We ran hybrid DFT (HSE06) on Sc on Hf's site next to interstitial H in monoclinic HfO2 (P21/c) (in its lowest form at each charge) (remark: the pair may not be bound; it may have changed its form; not checked against measurements) and found that its change in defect formation energy at -2% biaxial strain in the (001) plane for charge state -2, with the Fermi level at the VBM is 252 meV.